{"formula": "B3 MgS", "xc": "HSE06 hybrid DFT", "theoretical E_g [eV]": 4.53}